Computed values

When Ti2Pt2InAl (P-6m2) is calculated with DFT (r2SCAN), the intraband plasma frequency is 2.93 eV, the Fermi-surface rms average of vF is 3.28 ×10⁵ m/s, the electrical resistivity times electron MFP is 20.7 ×10⁻¹⁶ Ω m², the minimum plasma frequency is 2.60 eV, the maximum plasma frequency is 3.09 eV and the product of resistivity and electron mean free path along the most favourable axis is 19.7 ×10⁻¹⁶ Ω m².